Computed values

[LDA + Kubo-Greenwood on PBEsol geometries] cubic CoSi2 (No. 225), Co randomly substituted for Si, 4% Si-site defects, equivalent to 2.9 in every 100 lattice sites, spins initialized ferromagnetically, lattice vibrations neglected, direction-averaged: single-spin-channel residual resistivity ρ0 (spin parallel to the initial magnetisation) = 140 μΩ·cm, spin-down residual resistivity (spin antiparallel to the initial moments) = 170 μΩ·cm